| Formula | Space group | Case | Functional | Remark | Result |
|---|---|---|---|---|---|
| O-precovered Ru(0001) (0.25 ML, hcp sites, 2×2) | - | surface Ru atom (bonded to 9 Ru, and to N of the adsorbate; 1.1 Å below the adsorbate-free surface's top heavy atom) beside intact adsorbed HNEt2, coverage 0.99 × 10¹⁴ cm⁻² | r2SCAN on r2SCAN+rVV10 geometries | - | Q_Bader of Ru (ground state) 0.12 e; QTAIM charge of Ru in the presence of the core hole, including the hole's charge -0.17 e |
| TaB2 | P6/mmm | ruthenium diffusion via vacancies, replacing tantalum, with a tantalum-site vacancy as its partner | r²SCAN | - | Bader charge on Ru at the saddle point -0.20 e; transition-state ruthenium magnetic moment 0 μ_B; transition-state relaxation volume 4.0 Å^3; nearest ruthenium-boron distance at the transition state 2.10 Å; nearest ruthenium-tantalum distance at the transition state 2.60 Å |
| bare Pd(111) | - | Ru atom (bonded to 7 C, and to 3 Pd of the surface) of intact adsorbed Ru(EtCp)2, coverage 0.95 per nm² | r2SCAN on r2SCAN+rVV10 geometries | partly dissociated, with a bond stretched by over 18% | Q_Bader of Ru (ground state) 0.57 e; QTAIM charge of Ru in the presence of the core hole, including the hole's charge 0.23 e; change in adsorbate Bader electron population from the ground state to the core-hole state (overestimates electron transfer) 1.09 |
| H-terminated Ge(100)-(2×1) (one H per dimer atom) | - | Ru atom (in HO3Ru; bonded to 3 O, and to 2 Ge of the surface) of reacted RuO4 (split into GeHO3Ru (with GeH from the slab, on Ge) and O (on Ge)), coverage 0.78 × 10¹⁴ cm⁻² | r2SCAN on r2SCAN+rVV10 geometries | other products may be lower | Q_Bader of Ru (ground state) 1.13 e |
| Si(100)(2×1) with 0.5 ML NH2 and 0.5 ML H paired on each dimer, with NH2 confined to one side of the row | - | Ru atom (in O2Ru; bonded to 2 O, and to 3 Si of the surface) of reacted RuO4 (split into ORu (on Si) and 3 × O (on Si)), coverage 0.85 × 10¹⁴ cm⁻² | r2SCAN on r2SCAN+rVV10 geometries | other products may be lower | Q_Bader of Ru (ground state) -0.20 e |